Calculated properties

1. SrAu2Ga (P63/mmc), silver replacing gold, 1 out of 16: mBEEF (remark: doubtful: it includes the strain energy of another functional's geometry) ΔE_sub 0.7 eV
2. CoPtZn2 (P4/mmm), aluminum replacing zinc, 1 out of 16: SevenNet-l3i5 (machine-learned potential) ΔE_sub -1.0 eV
3. Ti5Nb3CN7 (Cm), bismuth replacing titanium (site 3 of 4), 1 out of 10: r²SCAN+SOC ΔE_sub 9.0 eV
4. Ir3Si (I4/mcm), lead replacing silicon, 1 out of 8: r²SCAN+rVV10 ΔE_sub 4.2 eV
5. Ti5CrN6 (C2/m), Hf substituting for Ti (site 3 of 3), 1 in 15: HSE06 (remark: not the ground state; doubtful: it includes the strain energy of another functional's geometry) ΔE_sub 0.4 eV
6. Ga2AlPAs2 (C2), silicon replacing aluminum, 1 out of 6: HSE06 (remark: doubtful: it includes the strain energy of another functional's geometry) ΔE_sub 2.3 eV
7. MgNi2Si2 (I4/mmm), indium replacing silicon, 1 out of 10: LDA (remark: doubtful: it includes the strain energy of another functional's geometry) ΔE_sub 1.5 eV
8. Mg4ScSe5 (I4/mmm), calcium replacing magnesium (site 2 of 2), 1 out of 20: r²SCAN+SOC (remark: doubtful: it includes the strain energy of another functional's geometry) ΔE_sub -1.7 eV
9. HfAsP (P4/nmm), scandium replacing hafnium, 1 out of 8: SevenNet-l3i5 (machine-learned potential) ΔE_sub 0.0 eV
10. HfSe3 (P21/m), cobalt replacing selenium (site 1 of 3), 1 out of 24: r²SCAN (remark: doubtful: it includes the strain energy of another functional's geometry) ΔE_sub 1.0 eV
11. beta-MoSi2 (P6222), Gd substituting for Mo, 1 in 9: r²SCAN ΔE_sub 2.7 eV
12. YSc5AlN7 (Cm), carbon replacing nitrogen (site 2 of 7), 1 out of 14: HSE06 (remark: doubtful: it includes the strain energy of another functional's geometry) ΔE_sub 4.0 eV
13. VPtSe4, tungsten replacing vanadium in a sheet, 1 out of 6: GAM (remark: doubtful: it includes the strain energy of another functional's geometry) ΔE_sub 1.7 eV
14. Cs4HF3 (Pm-3m), chlorine replacing fluorine, 1 out of 12: r²SCAN+D4 ΔE_sub 1.6 eV
15. Ti2PdAl8 (P4/mmm), Mg substituting for Ti, 1 in 8: r²SCAN (remark: doubtful) ΔE_sub 1.6 eV
16. ordered CuIn0.5Al0.5SSe (P1), titanium replacing indium, 1 out of 4: PET-OMat-S+D3(BJ) (machine-learned potential) ΔE_sub -0.7 eV
17. Mg2SeI2, Te substituting for Se in a sheet, 1 in 7: WC (remark: doubtful: it includes the strain energy of another functional's geometry) ΔE_sub 1.0 eV
18. CdCN2 (R-3m), boron replacing carbon, 1 out of 16: LDA (remark: doubtful: it includes the strain energy of another functional's geometry) ΔE_sub -0.2 eV
19. A15 Ti3Au, vanadium replacing gold, 1 out of 8: AM05 (remark: doubtful: it includes the strain energy of another functional's geometry) ΔE_sub 2.1 eV
20. Hf5C4N (C2/m), Zr substituting for Hf (site 1 of 3), 1 in 15: optB88-vdW (remark: doubtful: it includes the strain energy of another functional's geometry) ΔE_sub 0.1 eV
21. Mg2Hf2Pt3 (R-3m), zirconium replacing hafnium, 1 out of 8: r²SCAN+D3(BJ)-ATM ΔE_sub 0.1 eV
22. L12 Fe3Ga, cobalt replacing gallium, 1 out of 8: MACE-MPA-0 (machine-learned potential) ΔE_sub 0.8 eV
23. V3Ni4Si4 (Immm), gallium replacing silicon (8-fold site), 1 out of 12: r²SCAN (remark: doubtful: it includes the strain energy of another functional's geometry) ΔE_sub 0.4 eV
24. haydeeite (MgH6Cu3O6Cl2), phosphorus replacing oxygen, 1 out of 18: r²SCAN+D4 (remark: doubtful: it includes the strain energy of another functional's geometry) ΔE_sub 4.7 eV